First-principles data

## (100) CoPtGeSi surface (space group P2_1, No. 4), film 4.8 angstroms in thickness
PET-OMat-S (machine-learned potential) results
surface formation energy: 0.69 J/m²

## Ti2SnO6 (space group C222, No. 21)
SevenNet-l3i5 (machine-learned potential) results
remark: doubtful: the cell and its end members may not have kept one structure
TiO2–SnO2 mixing energy (P6222 endmembers as reference): -27.10 meV per atom

## LaYRu6B4 (space group P6/mmm, No. 191)
PBE results
formation energy per atom: -0.42 eV/atom

## (010) InGa2Al2As5 surface (space group Cm, No. 8), film 6.2 angstroms in thickness
HSE06 results
computed minimum direct band gap: 1.206 eV

## GaSc3O6 (space group R3, No. 146)
SevenNet-l3i5 (machine-learned potential) results
V/N: 11.5 Å³/atom

## Cs2LiIrC6N6 (space group Fm-3m)
HSE06@PBE results
computed widest gap in the density of states around EF: 6.626 eV
computed highest occupied to lowest unoccupied eigenvalue gap: 6.626 eV

## GeSi3 (space group Cm, No. 8), neutral silicon vacancy defect (site 1 of 9), 36 atoms per supercell
r²SCAN results
remark: doubtful: the moment doesn't fit the electron count, so bands are partly filled on this k-mesh
total spin magnetic moment of the cell: 0.825 μB
max. atomic spin moment ms: 0.177 μB

## MnFeNi (space group P3m1, No. 156), neutral iron vacancy defect, 27-atom cell, μi = μi(pure element)
PBEsol results
E_f: 2.44 eV

## Be3Zn3Se3Te2S (space group P31m, No. 157)
PBEsol results
ρ: 4.971 g/cm^3
average nearest-neighbor distance: 2.298 angstrom
cell parameter a: 6.704 angstrom
unit cell dimension c: 6.413 angstrom
avg. distance from Te to its 4 NNs: 2.516 angstrom
avg. distance from S to its 4 NNs: 2.242 angstrom

## KNa2N9 (space group C2/m, No. 12)
LDA results
orientationally averaged effective hole mass (harmonic average): 2.093 m_e

## Hf4Se3S5 (space group Cm, No. 8), isolated sheet, 1 monolayer
SevenNet-0+D3(BJ) (machine-learned potential) results
cleaving energy: 0.42 J/m²

## (11-20) PtSeTe surface (space group P-3m1, No. 164), film 3.9 angstroms in thickness
PBE results
computed minimum direct band gap: 0.575 eV